Simulation summary

Crystal & Symmetry & Functional & Heat of formation [eV atom⁻¹] \\
\hline
orthorhombic Y$_4$Ag$_3$Zn & No. 25 & DFT-r2SCAN & -0.30 \\
monoclinic ordered Hf$_{0.25}$Zr$_{0.75}$Pd & No. 6 & DFT-r2SCAN & -0.67 \\
orthorhombic LaIrCuGa$_5$ & No. 44 & DFT-r2SCAN & -0.52 \\
Sc5O & C2/c & DFT-r2SCAN & -0.98 \\
hexagonal SmAgSi & No. 189 & DFT-r2SCAN & -0.62 \\
ErCo9Si2 & I41/amd & DFT-r2SCAN & -0.23 \\
hexagonal Sr$_3$Zn$_3$Bi & No. 176 & DFT-r2SCAN & -0.49 \\
Au4In2SnSb & Fmmm & DFT-r2SCAN & -0.14 \\
orthorhombic NdRhZn & No. 62 & DFT-r2SCAN & -0.68 \\
trigonal Mn$_2$AsO$_6$ & No. 150 & r2SCAN+U & -1.72 \\
orthorhombic TlB$_3$O$_5$ & No. 19 & DFT-r2SCAN & -2.34 \\
orthorhombic ScPt$_2$ & No. 62 & DFT-r2SCAN & -1.18 \\
hexagonal BaIn$_3$ & No. 194 & DFT-r2SCAN & -0.49 \\
FeIrSb6 & C2/m & r2SCAN+rVV10 & -0.17 \\
monoclinic RbNaPu$_2$Cl$_8$ & No. 10 & r2SCAN+rVV10 & -2.35 \\
monoclinic La$_8$CoRuIr$_2$ & No. 10 & DFT-r2SCAN & -0.40 \\